Within r2SCAN + spin-orbit coupling, C4H10I3NOPb (P212121) is found to have a valence spin splitting of 24 meV and a conduction spin splitting of 31 meV.
Ga3O3N (P1) was studied in r2SCAN + spin-orbit coupling, where its valence spin splitting equals 0.00 meV and its conduction spin splitting equals 0.00 meV.
Within r2SCAN + spin-orbit coupling, MgZnO2 (Pna21) is found to have a valence spin splitting of 0.00 meV and a conduction spin splitting of 0.00 meV.
Within r2SCAN + spin-orbit coupling, Cs3Rb2NpS6 (C2/m) is found to have a valence spin splitting of 0.00 meV, a valence spin splitting coefficient α of 0.00 eV Å, a conduction spin splitting of 0.00 meV and a conduction spin splitting coefficient α of 0.00 eV Å.
CsBaYCl6 (P-31c) was studied in r2SCAN + spin-orbit coupling, where its valence spin splitting equals 0.00 meV, its valence spin splitting coefficient α equals 0.00 eV Å, its conduction spin splitting equals 0.00 meV and its conduction spin splitting coefficient α equals 0.00 eV Å.
Tl2CuInF6 (Fm-3m) was studied in r2SCAN + spin-orbit coupling, where its valence spin splitting equals 0.00 meV, its valence spin splitting coefficient α equals 0.00 eV Å, its conduction spin splitting equals 0.00 meV and its conduction spin splitting coefficient α equals 0.00 eV Å.
NaAgGeBr4 (Imma) was studied in r2SCAN + spin-orbit coupling, where its valence spin splitting equals 0.00 meV, its valence spin splitting coefficient α equals 0.00 eV Å, its conduction spin splitting equals 0.00 meV and its conduction spin splitting coefficient α equals 0.00 eV Å.
Within r2SCAN + spin-orbit coupling, Cs4Y2O4(O2) (C2/m) is found to have a valence spin splitting of 0.00 meV, a valence spin splitting coefficient α of 0.00 eV Å, a conduction spin splitting of 0.00 meV and a conduction spin splitting coefficient α of 0.00 eV Å.
LaThN2I (P21/m) was studied in r2SCAN + spin-orbit coupling, where its valence spin splitting equals 0.00 meV, its valence spin splitting coefficient α equals 0.00 eV Å, its conduction spin splitting equals 0.00 meV and its conduction spin splitting coefficient α equals 0.00 eV Å.
clinohedrite (CaZnSiO4·H2O) was studied in r2SCAN + spin-orbit coupling, where its valence spin splitting equals 0.00 meV and its conduction spin splitting equals 0.00 meV.
Within r2SCAN + spin-orbit coupling, Tl3Sc(BO3)2 (P-3m1) is found to have a valence spin splitting of 0.00 meV, a valence spin splitting coefficient α of 0.00 eV Å, a conduction spin splitting of 0.00 meV and a conduction spin splitting coefficient α of 0.00 eV Å.
SrTcO4F (C2/m) was studied in r2SCAN + spin-orbit coupling, where its valence spin splitting equals 0.00 meV, its valence spin splitting coefficient α equals 0.00 eV Å, its conduction spin splitting equals 0.00 meV and its conduction spin splitting coefficient α equals 0.00 eV Å.
Within r2SCAN + spin-orbit coupling, Cs4OF2 (Pbam) is found to have a valence spin splitting of 0.00 meV, a valence spin splitting coefficient α of 0.00 eV Å, a conduction spin splitting of 0.00 meV and a conduction spin splitting coefficient α of 0.00 eV Å.
C16H16FN3O4 (P-1) was studied in r2SCAN + spin-orbit coupling, where its valence spin splitting equals 0.00 meV, its valence spin splitting coefficient α equals 0.00 eV Å, its conduction spin splitting equals 0.00 meV and its conduction spin splitting coefficient α equals 0.00 eV Å.
Within r2SCAN + spin-orbit coupling, C16H12FeN8 (C2/c) is found to have a valence spin splitting of 0.00 meV, a valence spin splitting coefficient α of 0.00 eV Å, a conduction spin splitting of 0.00 meV and a conduction spin splitting coefficient α of 0.00 eV Å.
Within r2SCAN + spin-orbit coupling, C2H6N10 (P-1) is found to have a valence spin splitting of 0.00 meV, a valence spin splitting coefficient α of 0.00 eV Å, a conduction spin splitting of 0.00 meV and a conduction spin splitting coefficient α of 0.00 eV Å.
Within r2SCAN + spin-orbit coupling, In2RuI8 (C2/m) is found to have a valence spin splitting of 0.00 meV, a valence spin splitting coefficient α of 0.00 eV Å, a conduction spin splitting of 0.00 meV and a conduction spin splitting coefficient α of 0.00 eV Å.
Within r2SCAN + spin-orbit coupling, RuBi4Br2 (C2/m) is found to have a valence spin splitting of 0.00 meV, a valence spin splitting coefficient α of 0.00 eV Å, a conduction spin splitting of 0.00 meV and a conduction spin splitting coefficient α of 0.00 eV Å.
Tl2Al2O(PO4)2 (P-1) was studied in r2SCAN + spin-orbit coupling, where its valence spin splitting equals 0.00 meV, its valence spin splitting coefficient α equals 0.00 eV Å, its conduction spin splitting equals 0.00 meV and its conduction spin splitting coefficient α equals 0.00 eV Å.
Within r2SCAN + spin-orbit coupling, K3BiHg2O6 (C2/m) is found to have a valence spin splitting of 0.00 meV, a valence spin splitting coefficient α of 0.00 eV Å, a conduction spin splitting of 0.00 meV and a conduction spin splitting coefficient α of 0.00 eV Å.
RbTl2I3 (I4/mmm) was studied in r2SCAN + spin-orbit coupling, where its valence spin splitting equals 0.00 meV, its valence spin splitting coefficient α equals 0.00 eV Å, its conduction spin splitting equals 0.00 meV and its conduction spin splitting coefficient α equals 0.00 eV Å.
C2H6N2O2 (P21/c) was studied in r2SCAN + spin-orbit coupling, where its valence spin splitting equals 0.00 meV, its valence spin splitting coefficient α equals 0.00 eV Å, its conduction spin splitting equals 0.00 meV and its conduction spin splitting coefficient α equals 0.00 eV Å.
Within r2SCAN + spin-orbit coupling, RbNbMoO6 (P3) is found to have a valence spin splitting of 2 meV and a conduction spin splitting of 45 meV.
Within r2SCAN + spin-orbit coupling, C10H12N2 (P21/c) is found to have a valence spin splitting of 0.00 meV, a valence spin splitting coefficient α of 0.00 eV Å, a conduction spin splitting of 0.00 meV and a conduction spin splitting coefficient α of 0.00 eV Å.